amorphous InGaZnO₄ quenched at 3 K/ps, In atom (bonded to 5 O and 1 H; to 6 O without the defect; 1.92 Å from the defect) at an O vacancy holding one H (charge +1; as H on metal; the missing O was bonded to 3 In and 1 Zn; nearest metals Zn at 2.0 Å, In at 2.0 Å, In at 2.7 Å, In at 3.1 Å and Ga at 3.3 Å) | r2SCAN (remark: not checked against measurements; a learned potential made the glass; without the cell's charged background, about 0.2 eV higher per unit of positive charge; with the core hole its sign may differ) | initial-state In 1s core-level shift (CLS) from the mean In binding energy in the defect-free film 0.39 eV | initial-state contribution to the In 1s binding energy shift, referenced to the same atom with no defect present 0.35 eV
aqueous-phase scission of the silicon–oxygen bond in SiF₃-OSi(OSiH₃)₃ (a molecular model for SiO₂) by the HF₂⁻ ion, with 3 extra explicit water molecules and 1 M etchant, via an associative route | ωB97M-V/SMD//B3LYP-D4 (remark: this method missed its lab check) | electronic energy of the pre-reaction complex with respect to the separated reactants -36.5 kJ mol⁻¹ | first-intermediate (adduct) electronic energy relative to the free reactants -111.8 kJ mol⁻¹ | electronic energy of the second transition state relative to the separated reactants (Si-F forms and H transfer) -93.7 kJ/mol | ΔEel(separated reactants → adduct IM2) -128.4 kJ mol⁻¹ | electronic energy change from the separated reactants to transition state 3 (hydrogen transfer) -129.1 kJ mol⁻¹ | ΔE_elec of the adduct intermediate Int3 vs. separated reactants -134.2 kJ mol⁻¹